Calculated properties

Be2W2C3 (space group R-3m); r2SCAN; energy of formation: -0.13 eV/atom